Calculations on Sn(100) on LiTaO3(11−20) (lithium niobate structure) with r2SCAN+rVV10 yield an interfacial separation of 2.16 Å.
Calculations on Na(110) bonded to rock salt-type SrO(001) with r2SCAN+rVV10 (remark: this method failed a lab check: a work of adhesion's change between two substrates) yield a work of separation (WoS) of 0.460 J m-2, a work of adhesion (lesser of the work of separation and twice the metal surface energy) of 0.460 J m-2 and a wetting angle of 41.4 degrees.
With DFT (r2SCAN), we obtain for In on a BAs(001) substrate an interfacial energy γ of 0.320 J m-2.
Calculations on the Sb2S3(100) (Pnma)/ZnSe(110) (F-43m) interface with r2SCAN+rVV10 yield a work of interfacial separation of 0.264 J m-2, a shortest interatomic distance across the interface of 2.52 Å and an interfacial dipole shift of -0.940 eV.
With r2SCAN+rVV10 with HSE06 band edges, we obtain for the MgBe2N2(0001) (P-3m1)/GaAs(111)A (F-43m) interface, fit 3 an E_v(film) - E_v(substrate) of -2.07 eV and an E_c(film) - E_c(substrate) of 2.05 eV.
Calculations on the Sr3Ti2O7(001) (I4/mmm)/WS2(0001) (P63/mmc) interface with r2SCAN+rVV10 yield a work of interfacial separation of 0.436 J m-2, a shortest interatomic distance across the interface of 3.19 Å and an interfacial dipole shift of -0.536 eV.
Calculations on the 2D heterostructure CaI2/Sb2Te3 with r2SCAN+rVV10 yield a binding energy per unit area of 9.98 meV/Å², an interlayer spacing of 3.80 Å and a dipole-induced potential step at the interface of -0.0830 eV.
With r2SCAN+rVV10 with HSE06 band edges, we obtain for the MgB9N(0001) (R-3m)/Ta2O5(100) (C2/c) interface an E_v(film) - E_v(substrate) of 2.49 eV and an E_c(film) - E_c(substrate) of 0.153 eV.
Calculations on the ZrO2(001) (P42/nmc)/BaTiF6(10-10) (R-3m) interface with r2SCAN+rVV10 with HSE06 band edges yield an E_v(film) - E_v(substrate) of 2.04 eV and an E_c(film) - E_c(substrate) of 1.10 eV.
Calculations on the ZnSnP2(110) (I-42d)/La2Hf2O7(110) (Fd-3m) interface with r2SCAN+rVV10 with HSE06 band edges yield an E_v(film) - E_v(substrate) of 2.66 eV and an E_c(film) - E_c(substrate) of -1.53 eV.
Calculations on ZnSc2O4 in Pnma (partner: Ag(111), face: (0 1 0)) with DFT (r2SCAN) yield a work of adhesion W_ad on Ag(111) (r2SCAN) of 0.50 J m-2, a wetting ratio with the silver (111) surface calculated using the r²SCAN meta-GGA of 0.28 and an interfacial energy with Ag(111) (r2SCAN) of 1.67 J m-2.
With r2SCAN+rVV10, we obtain for the Bi(0001) (R-3m)/Zr3AlN(001) (Cmcm) interface a work of interfacial separation of 1.63 J m-2, a shortest interatomic distance across the interface of 2.89 Å and a contact potential of 0.444 eV.
With r2SCAN+rVV10, we obtain for Ag(111) bonded to Ta-terminated TaN(0001) (ε-TaN type) a work of separation (WoS) of 3.57 J m-2, a work of adhesion (lesser of the work of separation and twice the metal surface energy) of 2.48 J m-2, a wetting angle of 0 degrees and an interfacial separation of 2.24 Å.
Calculations on the CrBr3(0001) (R-3)/MoSe2(0001) (P63/mmc) interface with r2SCAN+rVV10 yield a work of interfacial separation of 0.246 J m-2, a shortest interatomic distance across the interface of 3.61 Å and an interfacial dipole shift of 0.138 eV.
Calculations on I41/amd Mg2NF(001) on F-43m ScPtSb(100) with r2SCAN+rVV10 with HSE06 band edges yield an E_v(film) - E_v(substrate) of -2.05 eV and an E_c(film) - E_c(substrate) of 0.844 eV.
With r2SCAN+rVV10, we obtain for the Al(111) (Fm-3m)/CaPdF6(01-12) (R-3) interface a shortest interatomic distance across the interface of 1.67 Å and an interfacial dipole shift of -2.87 eV.
With r2SCAN+rVV10, we obtain for the HfB2(10-11) (P6/mmm)/Cu(111) (Fm-3m) interface, fit 2 a work of interfacial separation of 3.40 J m-2, a shortest interatomic distance across the interface of 2.19 Å and a contact potential of -0.628 eV.
Calculations on aluminum in silver at 550 K with DFT (r2SCAN) yield a grain boundary segregation free energy of -0.138 eV, a GB segregation energy at the energetically preferred site of -0.236 eV and a lattice volume expansion per solute atom of -2.46 Å³.
Calculations on Fm-3m Pd(100) on Cmcm InVO4(011) with r2SCAN+rVV10 with HSE06 band edges (remark: this method failed a lab check: a barrier's change between two metals on one substrate) yield a φ_Bn of 1.34 eV and a φ_Bp of 3.30 eV.
Calculations on indium(II) sulfide in Pnnm, No. 58 with HSE06 with spin-orbit coupling where it matters, at 300 K yield a HSE06 density-of-states hole mass m_dh of 1.00 m₀.
Calculations on a Ti2AlN(0001) (P63/mmc)/HfO2(111) (Fm-3m) stack with r2SCAN+rVV10 with HSE06 band edges (remark: this method failed a lab check: a barrier's change between two metals on one substrate) yield a φ_Bn of 1.16 eV and a φ_Bp of 4.27 eV.
Calculations on Y3Cu4Si4 in Immm with r2SCAN+rVV10 yield a work of adhesion to the MgO(001) surface from r2SCAN with the rVV10 van der Waals correction of 0.86 J m-2 and a wetting ratio with the (001) surface of MgO calculated using r2SCAN with rVV10 nonlocal correlation of 0.23.
Calculations on CaSc2Te4 in Pnma with DFT (r2SCAN) yield a D_calc of 5.05 g/cm³, an energy relative to the most stable decomposition products of 30 meV per atom and a cohesive energy of the solid of 4.30 eV per atom.
With r2SCAN+rVV10, we obtain for the ZnS(110) (F-43m)/CuI(110) (F-43m) interface a work of interfacial separation of 0.161 J m-2, a shortest interatomic distance across the interface of 2.26 Å and an interfacial dipole shift of -0.153 eV.